Simulation summary

[DFT (PBEsol)] Li2SrAg2P2 (R-3m), S_P defect, substitution level 1/8: substitution energy = -0.53 eV
[HSE06 hybrid DFT] Zn2SiGeP4 (I-4): shear modulus (Hill average) = 55.58 GPa, Young's modulus (Hill average) = 137.6 GPa, energy of mixing from ZnSiP2 and ZnGeP2 in the I-42d structure = 0.284 meV/atom, Poisson's ratio (Hill average) = 0.238, longitudinal speed of sound in a polycrystal = 6.550 km/s, transverse speed of sound in a polycrystal = 3.843 km/s
[vdW-DF-C09] Rh4GaAl3 (P4/mmm): density of states within about 0.4 eV of the Fermi level = 0.376 states/eV per atom
[DFT (PBEsol)] beta-HgS (F-43m), Ag substituting for Hg, 1 in 27 (remark: doubtful): net spin moment of the cell = 0.276 μB, largest spin moment on one atom = 0.027 μB
[MS-PBEl] Ca7Mg2N6 (C2/m), S_N defect (5-fold site), substitution level 1/12: net spin moment of the cell = 0.999 μB, largest spin moment on one atom = 0.052 μB
[HSE06 hybrid DFT] PtPd4Cu4 (I4/mmm), (100) surface, 8.0 Å film (remark: doubtful: it includes the strain energy of another functional's geometry): surface energy = 1.54 J/m²
[HSE12] BaFeRhAs2 (I-4m2), (100) surface, 6.0 Å film (remark: doubtful: it includes the strain energy of another functional's geometry): surface energy = 0.12 J/m²
[r2SCAN meta-GGA] LaGa3 (P63/mmc), Si_Ga defect, substitution level 1/18: density of states within about 0.4 eV of the Fermi level = 0.275 states/eV per atom